Calculated properties

HSE06 hybrid DFT run on Pd6Ge2As (space group P-62m), (10-10) surface, 17.8 Å film (remark: doubtful: it includes the strain energy of another functional's geometry) finished: surface energy σ = 1.34 J/m2
r2SCAN+D3(BJ) run on (001)-oriented RhSiTa surface (space group #62), 10.9 Å thick film finished: surface energy σ = 3.53 J/m2